Simulation summary

Crystal & Space group & System & Theory & Ionization potential [eV] \\
\hline
lanthanum pentaphosphide (LaP$_{5}$) & P2$_{1}$/m & (010) surface, P-terminated, with a half-occupied layer of P, a half-occupied layer of P, P and La$_{2}$P$_{2}$ beneath, from the bulk band edges & HSE & 4.73 \\